First-principles data

1. MoS<sub>5</sub>Te<sub>3</sub>W<sub>3</sub> (#8), neutral Mo-on-Te antisite defect (site 3 of 3), cell size N<sub>atoms</sub> = 24: r²SCAN+D3(BJ) average outward breathing displacement of the defect's nearest neighbours -0.106 Å, maximum host-atom displacement 0.134 Å
2. Al<sub>3</sub>As<sub>3</sub>In<sub>2</sub>P<sub>2</sub> (#8), neutral vacant Al site (next to 2 As and 2 P), cell size N<sub>atoms</sub> = 30: r²SCAN average outward breathing displacement of the defect's nearest neighbours -0.088 Å, maximum host-atom displacement 0.232 Å
3. GePd<sub>5</sub>Sn (#123), neutral vacant Pd site (12-fold site), cell size N<sub>atoms</sub> = 28: r²SCAN average outward breathing displacement of the defect's nearest neighbours -0.028 Å, maximum host-atom displacement 0.041 Å
4. Fe<sub>2</sub>Ir<sub>5</sub>Rh<sub>5</sub> (#2), neutral vacant Ir site (next to 3 Fe, 3 Ir and 6 Rh), cell size N<sub>atoms</sub> = 36: PBEsol (remark: not the ground state) average outward breathing displacement of the defect's nearest neighbours -0.019 Å, maximum host-atom displacement 0.080 Å
5. Cu4TiTe4 (I-42m), neutral Ti vacancy, 36-atom cell: r²SCAN average outward breathing displacement of the defect's nearest neighbours -0.034 Å, maximum host-atom displacement 0.148 Å
6. Si4GeSn3 (Pmm2), neutral Ge vacancy, 32-atom cell: r²SCAN average outward breathing displacement of the defect's nearest neighbours -0.195 Å, maximum host-atom displacement 0.471 Å
7. C<sub>3</sub>Ge<sub>6</sub>Si<sub>5</sub> (#8), neutral vacant Ge site (site 6 of 6), cell size N<sub>atoms</sub> = 28: r²SCAN average outward breathing displacement of the defect's nearest neighbours -0.310 Å, maximum host-atom displacement 0.474 Å
8. Al<sub>2</sub>NbO<sub>8</sub>Ta (#8), neutral vacant Al site (site 1 of 2), cell size N<sub>atoms</sub> = 36: HSE06 average outward breathing displacement of the defect's nearest neighbours 0.150 Å, maximum host-atom displacement 0.285 Å
9. InGa7As2Sb6 (P1), neutral Ga vacancy (site 1 of 7), 32-atom cell: PBEsol average outward breathing displacement of the defect's nearest neighbours -0.371 Å, maximum host-atom displacement 0.456 Å
10. Ga3Al5As8 (Pm), neutral As vacancy (site 3 of 8), 32-atom cell: r²SCAN average outward breathing displacement of the defect's nearest neighbours -0.175 Å, maximum host-atom displacement 0.533 Å
11. Fe<sub>4</sub>ScTa (#216), neutral Fe-on-Sc antisite defect, cell size N<sub>atoms</sub> = 24: r²SCAN average outward breathing displacement of the defect's nearest neighbours -0.038 Å, maximum host-atom displacement 0.102 Å
12. O<sub>4</sub>VZr (#12), neutral vacant Zr site, cell size N<sub>atoms</sub> = 36: HSE06 average outward breathing displacement of the defect's nearest neighbours 0.183 Å, maximum host-atom displacement 0.511 Å
13. CScTeY (#186), neutral vacant Te site, cell size N<sub>atoms</sub> = 32: r²SCAN average outward breathing displacement of the defect's nearest neighbours 0.055 Å, maximum host-atom displacement 0.071 Å
14. Bi<sub>8</sub>Ca<sub>4</sub>Ni<sub>3</sub> (#115), neutral vacant Ca site (11-fold site), cell size N<sub>atoms</sub> = 30: r²SCAN average outward breathing displacement of the defect's nearest neighbours -0.204 Å, maximum host-atom displacement 0.913 Å
15. Al<sub>2</sub>Se<sub>4</sub>Te (#87), neutral Te-on-Se antisite defect, cell size N<sub>atoms</sub> = 28: r²SCAN average outward breathing displacement of the defect's nearest neighbours 0.102 Å, maximum host-atom displacement 0.110 Å
16. Co<sub>4</sub>ScZn (#216), neutral vacant Zn site, cell size N<sub>atoms</sub> = 24: r²SCAN average outward breathing displacement of the defect's nearest neighbours 0.000 Å, maximum host-atom displacement 0.100 Å